DFT results

We ran DFT (r2SCAN) on cubic cesium tin chloride and found that its ν (Hill average) is 0.312, its longitudinal wave velocity of the polycrystalline aggregate is 3.440 km s⁻¹, its S-wave velocity of the polycrystalline material is 1.797 km s⁻¹ and its Debye temperature (elastic) is 184.0 K.